Computed values

With HSE06+D3, we obtain for C4Br4S3 (P-1, triclinic) a calculated smallest direct gap of 2.777 eV.
With HSE, we obtain for GeSc2S4 (C2/m) a calculated smallest direct gap of 1.815 eV.
With r²SCAN, we obtain for magnesium potassium tin sulfide (MgK2SnS4) (P-42m, tetragonal) (on the lattice of MgAg2SnS4) a calculated smallest direct gap of 2.125 eV.
With r²SCAN, we obtain for BaPO3 (Fm-3m) a calculated smallest direct gap of 2.188 eV.
Calculations on C2Cl4N3P (Cmcm, orthorhombic) (+1% biaxial strain in the (001) plane) with HSE06+D3 yield a calculated smallest direct gap of 5.005 eV and a hole mass (harmonic mean over directions) of 1.994 m_e.
Calculations on Rb2KAu3Bi2 intermetallic (R-3m, rhombohedral) with HSE yield a calculated smallest direct gap of 1.640 eV and a hole mass (harmonic mean over directions) of 0.434 m_e.
With r²SCAN, we obtain for ordered BCl0.5Br2.5 (Pm, monoclinic) (at 4 GPa) a calculated smallest direct gap of 3.990 eV.
With r2SCAN0, we obtain for In2Ga2PSb3 (P3m1, trigonal) (at 6 GPa) (remark: doubtful) a calculated smallest direct gap of 0.558 eV.
Calculations on magnesium mercury tungsten nitride (MgHg2WN4) (I-42m, tetragonal) with r²SCAN yield a calculated smallest direct gap of 1.273 eV.
Calculations on scheelite-type BaMoO4 (I41/a) (+3% biaxial strain in the (001) plane) with HSE yield a calculated smallest direct gap of 5.663 eV, an energy relative to the unstrained cell of 8.108 meV/atom and a mean in-plane stress, positive in tension of 2.577 GPa. As measured, unstrained BaMoO4 (scheelite, I41/a) has an optical gap of 4.47 eV (powder, ball-milled 30 min at 850 rpm, crystallite size 27 nm, UV-Vis absorption).
Calculations on Ga4NP2As (Pmm2, orthorhombic) with DFT-LDA yield a calculated smallest direct gap of 0.174 eV.
With GW (G0W0@r2SCAN), we obtain for Te2Se (R3m, rhombohedral) (+2.4% biaxial strain in the (0001) plane) a calculated smallest direct gap of 0.852 eV.
With HSE, we obtain for CuGaOS (P21/c) a calculated smallest direct gap of 1.426 eV and a median energy of the optical transitions of 6.917 eV.
Calculations on KScHfTiO6 (F-43m, cubic) with QSGW yield a calculated smallest direct gap of 3.503 eV.
Calculations on In2GaAlAs4 (P3m1) (on the lattice of In2GaAlP4) with B3PW91 yield a calculated smallest direct gap of 1.418 eV.
With DD-RSH-CAM, we obtain for Ba2ZnWO6 (Fm-3m) a calculated smallest direct gap of 5.402 eV.